Computed values

Q: What does r2SCAN give for an O atom (bonded to 1 Ga and 2 Zn; 2.69 Å from the defect) at an O vacancy with one H 4.3 Å away (charge +1; as H on metal; the missing O was bonded to 2 In and 1 Ga; the metals nearest to the vacant site are Ga at 1.9 Å, In at 2.4 Å, In at 2.9 Å, Zn at 3.3 Å and Zn at 4.0 Å) in InGaZnO4 in a low-density amorphous state at 4.75 g/cm³ (remark: not checked against measurements; a learned potential made the glass; without the cell's charged background, about 0.2 eV higher per unit of positive charge; with the core hole its sign may differ)?
A: The initial-state ΔBE(O 1s) vs. the O mean in the defect-free film is -0.51 eV and the O 1s binding energy shift without final-state effects, relative to the same atom in the absence of the defect is -0.39 eV.

Task: estimate the BEEF-vdW on rev-vdW-DF2 geometries result for an ordered monolayer of the carboxylic acid C7H6O2 (R-COOH → RCOO* + ½ H2, R = phenyl) on pristine ZrN(100) (3.82 molecules per nm², 2 per cell) (remark: this kind of calculation missed its lab check; such changes were mostly too negative).
Answer: WF shift vs. uncoated substrate 0.03 eV

Task: estimate the r2SCAN+rVV10//rev-vdW-DF2 result for atomic H adsorbed on Ru(0001) precovered with 23.6 B per nm² (1.02 nm² cell) (remark: the same calculation in rev-vdW-DF2 missed its lab check on clean surfaces; the layer has a lower arrangement that the search missed; the search may have missed a lower arrangement of the layer).
Answer: formation energy with H2(g) as the reference state -0.70 eV and shift in adsorption energy vs. the clean surface (positive if weaker) 0.02 eV

Task: estimate the r2SCAN result for a freestanding 2.95 nm thick membrane with (110) surface orientation, made of TiAl (P4/mmm, #123) (indices of the four-atom cell, 21 atomic layers, both faces Al-terminated) (remark: not checked against measurements; magnetic here, unlike the bulk, perhaps spuriously).
Answer: E − E_bulk per atom (0 K, μ of excess atoms set to that of metallic Al) 0.089 eV atom⁻¹ and 0 K surface excess energy per nominal area with a metallic Al reservoir for off-stoichiometric atoms 1.32 J/m^2

Q: What does DLPNO-CCSD(T)/CBS//B3LYP-D4 plus ωB97M-V/SMD solvation give for the cleavage of the Si–O bond by H3PO4 in water for the Si(OH)2F-OSiH3 cluster model of SiO2 (3 further explicit waters, etchant at 1 mol/L, associative path) (remark: this method missed its lab check)?
A: The relative Gibbs energy of the intermediate adduct (25 °C, separated reactants taken as zero) is 38.4 kJ/mol.

Task: estimate the HSE06 result for the Co interstitial paired with a substitutional Zn impurity (Co(i)–Zn(Si)) in Si (charge -1, spin 1, about C3v symmetry, nucleus: Si with 3 Si at 2.34 Å, 1 Zn at 2.43 Å and 1 Co at 2.65 Å, 2.65 Å from the atom with the most spin, mean of 3 alike) (remark: the isotropic part lacks core polarization).
Answer: isotropic ²⁹Si hyperfine parameter A_iso -20.3 MHz and ²⁹Si dipolar hyperfine coupling T (A∥ = a_iso + 2T) -1.05 MHz

Task: estimate the HSE06 result for an O-site vacancy paired with a substitutional Zn impurity at the Ga site (VO–ZnGa) in beta-Ga2O3 (C2/m, #12) (in its lowest form at each charge) (remark: not checked against measurements).
Answer: E_f(strained) − E_f(unstrained) for q = -1 at E_F = E_VBM, hydrostatic ΔV/V_0 = -1.5% -3 meV, E_f(strained) − E_f(unstrained) for q = -1 at E_F = E_VBM, hydrostatic ΔV/V_0 = +1.5% -10 meV, change in defect formation energy at -2% biaxial strain in the (001) plane for charge state -1, with the Fermi level at the VBM -117 meV, change in defect formation energy at +2% biaxial strain in the (001) plane for charge state -1, with the Fermi level at the VBM -49 meV, ΔE^f (q = -1, E_F = E_v, σ ∥ [100], ε = -1%) 39 meV and ΔE^f (q = -1, E_F = E_v, σ ∥ [100], ε = +1%) -48 meV

Q: What does r2SCAN+rVV10 give for the reaction Te-O + NH3 → Te-NH2 + H-O of one molecule with one Te-O bond in amorphous TeO2 (at one 1.95 Å bond picked for a low transition state, with the attacked Te bonded to 4 O, and the leaving O to 2 Te at an angle of 134° to the bond, in the product) (remark: a learned potential made the glass; other bonds change too)?
A: The net atomic charge on the attacked Te (Bader) is 2.26 e, the Bader effective charge of the departing O atom is -1.24 e, the Bader effective charge of the N atom originating from the molecule is -1.27 e and the Bader charge on the transferred H atom is 0.64 e.

Task: estimate the rev-vdW-DF2 result for the reaction Cu(hfac)(vtms)* → Cu(hfac)* + vtms* on Al/Cu-terminated θ-CuAl2(101) (hfac: hexafluoroacetylacetonate, vtms: vinyltrimethylsilane, SiC5H12) (remark: this method puts whole depositions too far uphill).
Answer: ΔE_rxn (species adsorbed separately) -0.89 eV

Task: estimate the r2SCAN+rVV10 result for the band of the bend of CH bonded to two C, Ir and Ru (the 2nd highest in wavenumber of 3 such; one mode per cell) at the reacting site after the step Ru(EtCp)2 → C14H17Ru* + H* (Ru(EtCp)2 dissociates at a C-H bond of an ethyl's CH3) on bare Ir(111) (1.0 nm² cell) (remark: not checked against measurements; the product may have lower forms).
Answer: IR band intensity per simulation cell (electric field along the surface normal) 0.4 km/mol

Task: estimate the one-shot HSE06 on r2SCAN+rVV10 orbitals and geometries result for an unsupported 6-cation-layer (001) slab cleaved from ferroelectric o-ZrO2 (Pca21) (polar axis c, with 1 × (NH2⁻ added on the positive face and H⁺ added on the negative face) per 27 Å² cell) (remark: not checked against measurements; rough, as the bare film leaves this phase).
Answer: formation energy per pair of surface charges from the clean film and NH3 (negative when energetically favoured) 0.186 eV

Task: estimate the r2SCAN result for an extra Zn atom in amorphous La2Si2O7 (mean over cells' lowest sites) (remark: not checked against measurements; a learned potential made the glass).
Answer: ε(+2/0) − E_v 3.56 eV

Task: estimate the LAK on r2SCAN geometries result for the F-43m AlP host with carbon incorporated at 1.56% of the aluminum lattice positions (3.8×10²⁰ cm⁻³) (periodic array of neutral dopants, at the undoped r2SCAN lattice, no spin-orbit coupling) (remark: not checked against measurements).
Answer: VBM energy of the doped crystal relative to the pristine VBM, after alignment at the host cores 0.017 eV, spectral weight P_Km(k) of the valence band edge state 98 %, VBM weight on C 0.2 %, spin splitting at the top of the valence band (E_minority − E_majority) 0.007 eV, doping-induced conduction band edge shift (aligned at the host cores) -0.007 eV and unfolded spectral weight of the conduction band minimum 95 %

Q: What does collision-limit rate theory on r2SCAN-D4//ωB97X-D3(BJ) give for the gas-phase ligand exchange Hf(N(CH3)2)4 + Zn(C2H5)2 → Hf(N(CH3)2)3(C2H5) + Zn(N(CH3)2)(C2H5) (remark: not checked against measurements; no saddle was found, and the real rate may be far lower)?
A: The base-10 logarithm of an upper limit to the limiting high-pressure rate constant k_∞ in cm³ molecule⁻¹ s⁻¹ at 100 °C is -18.6, the base-10 logarithm of an upper limit to the limiting high-pressure rate constant k_∞ in cm³ molecule⁻¹ s⁻¹ at 200 °C is -16.5, the base-10 logarithm of an upper limit to the limiting high-pressure rate constant k_∞ in cm³ molecule⁻¹ s⁻¹ at 300 °C is -15.1 and the base-10 logarithm of an upper limit to the limiting high-pressure rate constant k_∞ in cm³ molecule⁻¹ s⁻¹ at 400 °C is -14.1.

Task: estimate the harmonic transition-state theory on rev-vdW-DF2 result for the reaction Mo(CH2CHCH2)Cp(CO)2* + O* → Mo(CH2CCH2)Cp(CO)2* + OH* on Mo(321) precovered with 10.8 O per nm² (1.67 nm² cell) (remark: this method missed its lab check on clean surfaces' barriers; an adsorbed state may be short-lived; it may split as it lands; the barrier may be far too high, as the path may not begin at the reactant's lowest pose; may be too fast, as any rise to the separated fragments isn't counted).
Answer: log₁₀(k_1/s⁻¹), forward step, per site with θ = 1 for each adsorbed reactant, T = 200 °C -16.0, log₁₀(k_1/s⁻¹), forward step, per site with θ = 1 for each adsorbed reactant, T = 300 °C -11.5 and log₁₀(k_1/s⁻¹), forward step, per site with θ = 1 for each adsorbed reactant, T = 400 °C -8.4

Q: What does r2SCAN give for monoclinic (P21/c) HfO2 with S on 1.56% of the anion sites (stress-free, Hf32O63S cell) (remark: not checked against measurements)?
A: The shortest cell edge in the pseudocubic setting is 5.119 Å, the intermediate pseudocubic lattice constant is 5.220 Å and the largest pseudocubic lattice parameter is 5.265 Å.

Task: estimate the CCSD(T)//ωB97X-D3(BJ) result for the gas-phase dissociative ionization e⁻ + CoCp(C2H4) → CoCp⁺ + C2H4 + 2 e⁻ (remark: not checked against measurements; spin-contaminated).
Answer: thermodynamic threshold energy at 0 K 8.69 eV

Task: estimate the HSE06 result for a substitutional Cd impurity at the Ga site paired with a substitutional Be impurity at the Ga site (CdGa–BeGa) in GaN (in its lowest form at each charge) (remark: the pair may not be bound; not checked against measurements).
Answer: CTL (-1/-2) referenced to the valence band edge, cell volume changed hydrostatically by -1.5% 1.246 eV, CTL (-1/-2) referenced to the valence band edge, cell volume changed hydrostatically by +1.5% 1.219 eV, thermodynamic transition level ε(-1/-2) relative to the valence band maximum under -2% biaxial strain in the (001) plane 1.246 eV, thermodynamic transition level ε(-1/-2) relative to the valence band maximum under +2% biaxial strain in the (001) plane 1.093 eV, (-1/-2) charge transition level above the VBM at -1% strain under uniaxial stress along [100], most favorable defect orientation 1.205 eV and (-1/-2) charge transition level above the VBM at +1% strain under uniaxial stress along [100], most favorable defect orientation 1.210 eV

Task: estimate the HSE06 ΔSCF on r2SCAN+rVV10 geometries result for an O atom (in O4Ru; bonded to Ru, and to Si of the surface) of reacted RuO4 (turned into CH3O4Ru (with CH3 from the slab, on Si)) on α-cristobalite SiO2(101) with 4.9 Si-CH3 per nm² (coverage 0.61 per nm²) (remark: not checked against measurements; other products may be lower).
Answer: E_B(O 1s) − E_B(O 1s, O bonded to Ru in RuO4 gas) -2.85 eV

Q: What does DD-PBE0 on HSE06 geometries give for a substitutional Nb impurity at the Hf site paired with a substitutional Mg impurity at the Hf site (NbHf–MgHf) in monoclinic HfO2 (P21/c, #14) (charge -2, spin 1/2, about C1 symmetry, nucleus: Hf with 7 O at 2.05 to 2.25 Å, 3.39 Å from the atom with the most spin) (remark: hardly checked against measurements for such a metal; the isotropic part lacks core polarization)?
A: The ¹⁷⁷Hf Fermi contact hyperfine interaction is 5.21 MHz and the ¹⁷⁷Hf anisotropic hyperfine parameter b (A∥ = a + 2b) is 0.54 MHz.

Q: What does r2SCAN give for a free-standing 3.09 nm thick (101) film of Os2Al3 (I4/mmm) (51 atomic layers, both faces Al-terminated and cut 0.59 Å above the next Al layer, 300 K, current along [010], by projection on atomic spheres) (remark: magnetic here, unlike the bulk, perhaps spuriously; functionals differ widely on its moments)?
A: The ballistic conductance projected onto layer 43 from the top (Os), normalised to the total is 4.0 %, the ballistic conductance projected onto layer 44 from the top (Os), normalised to the total is 4.3 %, the ballistic conductance projected onto layer 45 from the top (Al), normalised to the total is 0.4 %, the ballistic conductance projected onto layer 46 from the top (Al), normalised to the total is 0.2 %, the ballistic conductance projected onto layer 47 from the top (Al), normalised to the total is 0.4 % and the ballistic conductance projected onto layer 48 from the top (Os), normalised to the total is 3.1 %.

Task: estimate the LAK on r2SCAN geometries result for an O atom (bonded to 3 In and 1 Zn; 3.15 Å from the defect) at an O vacancy (charge +2; the missing O was bonded to 1 In and 2 Zn; nearest metals Zn at 2.0 Å, Zn at 2.1 Å, In at 2.3 Å, Zn at 3.2 Å and In at 3.6 Å) in amorphous ternary oxide containing indium and zinc in a mole ratio of 5 to 1 (remark: such values missed their lab check; a learned potential made the glass).
Answer: C_Q(¹⁷O) 4.79 MHz

Task: estimate the TASK on r2SCAN geometries result for the F-43m AlSb host with cadmium incorporated at 3.12% of the aluminum lattice positions (5.4×10²⁰ cm⁻³) (periodic array of neutral dopants, at the undoped r2SCAN+rVV10 lattice, no spin-orbit coupling) (remark: not checked against measurements).
Answer: rms hole–defect scattering matrix element of the dopant multiplied by supercell volume Ω, for q = 0.51 Å⁻¹ at 0.21 eV from the valence band maximum 110 eV Å³

Q: What does LDA give for an α-In2Se3-type monolayer of AlInSSe2 (Se-Al-S-In-Se from the bottom) (the polar form is the one with its fourfold metal below, in the reversed form with its fourfold metal above, on the polar form's lattice) (remark: not checked against measurements)?
A: The E_v vs. top-surface vacuum level is -5.334 eV and the conduction band edge with respect to the vacuum level above the slab is -3.904 eV.